First-principles data

Within PBEsol, a (110)-oriented surface of IrO2 in Pa-3 (6.9 Å thick film) is found to have a density of states within about 0.2 eV of the Fermi energy of 0.602 states/eV per atom.

A thin film exposing the (111) face of Co (t ≈ 8 Å, outermost Co atoms replaced with Ru) was studied in LDA, where its density of states within about 0.2 eV of the Fermi energy equals 1.689 states/eV per atom, its electron spin polarization in an energy window around EF equals -9.49 % and its maximum spin magnetic moment on a single atom equals 1.134 μB.

Within PBE, a (001)-oriented surface of RuIr in Pmmn (4.7 Å thick film) is found to have a density of states within about 0.2 eV of the Fermi energy of 2.099 states/eV per atom.

A (010)-oriented surface of Ti2NbN3 in Immm (4.3 Å thick film) was studied in RPBE, where its density of states within about 0.2 eV of the Fermi energy equals 0.589 states/eV per atom.

Within PBE, a nanosheet of NbSe2 in P63/mmc (layer count 2) is found to have a density of states within about 0.2 eV of the Fermi energy of 0.862 states/eV per atom.

The (100) surface of CrCS in Pmn21 (7.2 Å film) was studied in WC (remark: doubtful: the cell's symmetry or starting geometry may have kept it from a lower structure), where its density of states within about 0.2 eV of the Fermi energy equals 0.485 states/eV per atom.

Within PBEsol, hexagonal close-packed Ti is found to have a density of states within about 0.2 eV of the Fermi energy of 1.055 states/eV per atom and an avg. Fermi velocity vF of 2.608 10⁵ m/s.

A (110)-oriented surface of SrCu2N2 in P2/m (12.5 Å thick film) was studied in PBE+D4, where its density of states within about 0.2 eV of the Fermi energy equals 0.726 states/eV per atom.

Within PBE, Pd3Ag in I4/mmm is found to have a density of states within about 0.2 eV of the Fermi energy of 1.240 states/eV per atom and an avg. Fermi velocity vF of 2.579 10⁵ m/s.

A (110)-oriented surface of Mo (4.5 Å thick film) was studied in LDA (VWN), where its density of states within about 0.2 eV of the Fermi energy equals 1.065 states/eV per atom.

A (110)-oriented surface of ordered Ta2Se0.5S0.5 in P4mm (9.4 Å thick film) was studied in revPBE, where its density of states within about 0.2 eV of the Fermi energy equals 0.526 states/eV per atom.

A (010)-oriented surface of TiIrO4 in Cmmm (6.5 Å thick film) was studied in PBE, where its density of states within about 0.2 eV of the Fermi energy equals 0.606 states/eV per atom.

NbCrAlC in P-6m2 was studied in r2SCAN, where its density of states within about 0.2 eV of the Fermi energy equals 0.590 states/eV per atom.

A (10-10)-oriented surface of SiAl2 in P-3m1 (22.2 Å thick film) was studied in PBE+D3, where its density of states within about 0.2 eV of the Fermi energy equals 0.382 states/eV per atom.

A (100)-oriented surface of Hf2CSi in Pmn21 (8.0 Å thick film) was studied in PBE, where its density of states within about 0.2 eV of the Fermi energy equals 0.531 states/eV per atom.

Within r2SCAN+rVV10, a (11-20)-oriented surface of TaSnS2 in P63/mmc (6.6 Å thick film) is found to have a density of states within about 0.2 eV of the Fermi energy of 0.258 states/eV per atom.

Within PBEsol, a thin film exposing the (10-10) face of CsY (t ≈ 8 Å, outermost Cs atoms replaced with Na) is found to have a density of states within about 0.2 eV of the Fermi energy of 1.547 states/eV per atom.

Within PBE, a (010)-oriented surface of TiNbB2 in Amm2 (8.2 Å thick film) is found to have a density of states within about 0.2 eV of the Fermi energy of 0.734 states/eV per atom.

A (100)-oriented surface of orthorhombic NiGe (5.3 Å thick film) was studied in LDA, where its density of states within about 0.2 eV of the Fermi energy equals 0.527 states/eV per atom.

Within PBE, a (100)-oriented surface of Pd2InSb in Pmma (7.9 Å thick film) is found to have a density of states within about 0.2 eV of the Fermi energy of 0.454 states/eV per atom.

A nanosheet of MoReS4 in Pmma (number of layers: 1) was studied in LDA+SOC, where its density of states within about 0.2 eV of the Fermi energy equals 0.498 states/eV per atom.

A (001)-oriented surface of Ta3Ge4Si2 in C2 (6.7 Å thick film) was studied in optB86b-vdW, where its density of states within about 0.2 eV of the Fermi energy equals 0.897 states/eV per atom.

A (001)-oriented surface of MoPt2-type VNi2 (11.3 Å thick film) was studied in r2SCAN, where its density of states within about 0.2 eV of the Fermi energy equals 1.159 states/eV per atom.

A (001)-oriented surface of PdSn4 in Ccce (6.4 Å thick film) was studied in vdW-DF-cx, where its density of states within about 0.2 eV of the Fermi energy equals 0.469 states/eV per atom.

Within PBE, a (001) film of Ag (about 12 Å thick, with Cu for the outermost Ag) is found to have a density of states within about 0.2 eV of the Fermi energy of 0.285 states/eV per atom.

Within PBEsol, a thin film exposing the (001) face of TiGe2 (t ≈ 11 Å, outermost Ti atoms replaced with Si) is found to have a density of states within about 0.2 eV of the Fermi energy of 0.408 states/eV per atom.

Within PBEsol, the (100) surface of Cu2MnSn in Ama2 (8.5 Å film) (remark: not the ground state) is found to have a density of states within about 0.2 eV of the Fermi energy of 0.706 states/eV per atom, an electron spin polarization in an energy window around EF of -32.01 % and a maximum spin magnetic moment on a single atom of 3.458 μB.

NiAs-type PtBi in P63/mmc was studied in PBEsol (remark: doubtful), where its density of states within about 0.2 eV of the Fermi energy equals 0.476 states/eV per atom.

A (10-10)-oriented surface of NiCuSb2 in P-3m1 (10.5 Å thick film) was studied in AM05, where its density of states within about 0.2 eV of the Fermi energy equals 0.494 states/eV per atom.

Within PBEsol, a (110)-oriented surface of B2 CoAl (11.9 Å thick film) is found to have a density of states within about 0.2 eV of the Fermi energy of 0.479 states/eV per atom.

Within PW91, a (010)-oriented surface of WRuO4 in Cmmm (3.4 Å thick film) is found to have a density of states within about 0.2 eV of the Fermi energy of 1.225 states/eV per atom.

A (100)-oriented surface of LaAgCoGe2 in I-4m2 (8.4 Å thick film) was studied in PBEsol, where its density of states within about 0.2 eV of the Fermi energy equals 0.767 states/eV per atom, its electron spin polarization in an energy window around EF equals -4.09 % and its maximum spin magnetic moment on a single atom equals 1.015 μB.